1. Sn on In's site near the interface of amorphous HfO2 on amorphous In2O3, 0.3 Å into the amorphous In2O3 from interface 1: HSE (remark: one site in one model; shallow levels aren't counted) charge state stable throughout the band gap of amorphous In₂O₃ 1 e
2. gas-phase dissociative ionization e⁻ + InMeBr → InBr + CH3⁺ + 2 e⁻: B2GP-PLYP-D3(BJ)//ωB97X-D3(BJ) (remark: not checked against measurements) thermochemical onset at 0 K 10.28 eV
3. gaseous SiMe3Br, name: bromotrimethylsilane: CCSD(T)//ωB97X-D3(BJ) (remark: not checked against measurements; the ion is at best metastable) adiabatic electron affinity (optimised anion fragmented but still loosely held together) -0.59 eV, negative-ion vertical detachment energy (ion made up of loosely held fragments) 3.49 eV
4. a-InGaZnO₄, Ga atom (bonded to 4 O; 3.82 Å from the defect) at an O vacancy (charge +2; the missing O was bonded to 3 In and 1 Ga; nearest metals In at 2.2 Å, Ga at 2.4 Å, In at 2.4 Å, In at 2.6 Å and Ga at 3.4 Å): r²SCAN (remark: not checked against measurements; a learned potential made the glass; without the cell's charged background, about 0.2 eV higher per unit of positive charge; with the core hole its sign may differ) Ga 1s binding energy shift in the initial-state approximation, relative to the Ga mean in the pristine film -0.08 eV, initial-state Ga 1s core-level binding energy shift relative to the same atom in the defect-free structure 0.01 eV
5. AlN, Va_Al, total magnetization (μB): 1 for q = -2, 0 for q = -3, metastable minimum for q = -2: HISS (remark: such values missed their lab check) vertical emission energy for radiative electron capture at charge state -2 2.35 eV, E_opt (vertical), electron photoionization to the conduction band from charge -3 4.18 eV, photon energy of vertical emission on hole capture at charge -3, if radiative 2.44 eV, vertical excitation energy from the VBM to the defect level, initial charge state -2 4.26 eV
6. amorphous HfO2 between TiN(001) electrodes with 5.2 more O per nm², O atom (bonded to 2 Hf at 1.95 to 1.96 Å with an angle of 141°; 4.5 Å into the amorphous HfO2 from the electrode's outer plane) in a stack: LAK ΔSCF on r²SCAN geometries (remark: atoms' shifts narrowly missed their lab check; one small model of the interface; the stack has a lower, rebuilt form; the shift's zero is unsure by a few tenths of an eV) O 1s BE shift (reference: mean peak position in amorphous HfO₂, 3–5.5 Å from the metal) -0.58 eV
7. gas-phase reaction Ru(C6H6) + Si(OH)3(Si(OH)3) → Ru(Si(OH)3)2(C6H6), second reactant: a molecular model of an oxygen vacancy, which is an Si-Si bond; surface modeled: silica: ωB97X-D3(BJ) interatomic distance of the second reactant's Si–Si bond involved in the reaction 2.32 angstrom, Mayer bond order of the reacting Si–Si bond in the second reactant 0.88, partial atomic charge (Hirshfeld) on the reacting silicon of the second reactant 0.42 e
8. perovskite phase of PbHfO₃, sp. gr. R3c, zero applied stress, pseudo-cubic basis with c ≥ b ≥ a: GGA-PBEsol (remark: not checked against measurements) average Hf polar off-centering along a 0.100 angstrom, average polar shift of Hf in the b direction 0.100 angstrom, mean polar off-centring of hafnium along the c axis 0.100 angstrom
9. C₂H₂ adsorbate on a Sc/Si-terminated ScSi(010) slab (bulk axes c < a < b): rev-vdW-DF2 (remark: this method missed its lab check; the program warned about an electronic state) ΔE_ads (negative for stable adsorption) -2.10 eV, ΔE_f [CH₄(g)/H₂(g) reference] 2.41 eV
10. P–O cleavage reaction of PH(O)(OCH₂CH₃)-OCH₂CH₃ with OH⁻ (solvent: water), microsolvated by 3 extra waters, 1 mol/L etchant, associative route: ωB97M-V/C-PCM//B3LYP-D4 (remark: this method missed its lab check) ΔG_RC relative to isolated reactants (T = 25 °C) 36.3 kJ/mol, ΔG‡(TS1) vs. separated reactants (P–O formation, 25 °C) 66.1 kJ/mol, Gibbs free energy change for forming the intermediate adduct from the separated reactants at 25 °C 41.5 kJ/mol, ΔG(TS2, P–O cleavage + 2 H transfers) vs. separated reactants at 25 °C 50.4 kJ/mol, Gibbs free energy of the product complex relative to the separated reactants at 25 °C -68.4 kJ/mol
11. gaseous Ti(C5Me5)(OMe)2⁻, singlet, anion of: dimethoxo(pentamethylcyclopentadienyl)titanium: r²SCAN-D4//ωB97X-D3(BJ) (remark: a ground state's spin is unsure; more diffuse functions might bind the anion more; the ion is at best metastable) S–T gap E_triplet − E_singlet (without ZPVE) 0.11 eV
12. a free-standing (-111) film of 2 cation layers cut from monoclinic (P21/c) HfO2, in-plane lattice relaxed, with areas as cut, bare: one-shot HSE06 on r²SCAN+rVV10 orbitals and geometries (remark: not checked against measurements) E_surf (mean of both faces) 1.03 J/m², ΔE vs. bulk monoclinic (P21/c) 698.3 meV per cation
13. anatase TiO2 (I41/amd), W on Ti's site: DD-RSH-CAM PL FWHM (300 K, hole capture, initial charge +1) 0.75 eV
14. one molecule of CO₂ on a suspended single-layer h-BN nanosheet with a V_6 pore (one hexagon removed) whose 6 edge atoms are each decorated with one H, at the physisorption minimum: r²SCAN+rVV10 (remark: the molecule can also react with the sheet) vertical distance from the center of mass (COM) to the sheet's midplane 2.59 angstrom, centre-of-mass distance from the centre of the defect measured parallel to the sheet 1.22 angstrom, acute angle between the molecule's axis and the sheet's normal 72 degrees, Bader charge of the molecule -0.02 e, shortest O(molecule)–B(sheet) distance 3.22 angstrom, shortest C(molecule)–H(sheet) distance 2.83 angstrom
15. Ru(CH3C(O)CC(CH3)O)(acac)(CO)2 adsorbed on Al-terminated RuAl(100), acac: acetylacetonate: rev-vdW-DF2 (remark: a bond is so stretched that an adsorbate may be little more than its pieces) net QTAIM charge on the adsorbate -3.45 e, ΔWF on adsorption, 1.61 nm² per adsorbate -0.17 eV, harmonic ν_max of the adsorbate 3060 cm^-1
16. Dy₂O₃ (Ia3̄, no. 206), Fᵢ: DD-RSH-CAM (remark: a lower state may be missing; a charge may not be stable; the host's gap may be too wide; this method missed its lab check; 4f levels left out) (+/0) level relative to the valence band maximum 0.10 eV, (+/0) level's depth below the conduction band minimum 6.64 eV